DFT results

crystal, system, functional, remark, "C 1s binding energy (referenced to the Fermi level, calibrated to one measured line) [eV]"
bare C54-TiSi2(001), "C atom (bonded to 3 H and In; one of 2 alike) of intact adsorbed InMe3, coverage 0.64 per nm²", RPBE ΔSCF on r2SCAN+rVV10 geometries, "its lab check passed, but had no case like this; the thin slab distorts; the surface is metastable, as it has a lower form; at best metastable, as a reacted form is lower", 283.51
clean Mo(110), "C atom (in C4H12NSi; bonded to 3 H and Si; C-Si 1.91 Å) of reacted SiMe3(NMe2) (split into C4H12NSi (on Mo) and CH3 (on Mo)), 0.89 nm⁻² coverage", r2SCAN ΔSCF on r2SCAN+rVV10 geometries, "its lab check passed, but had no case like this; other products may be lower", 284.01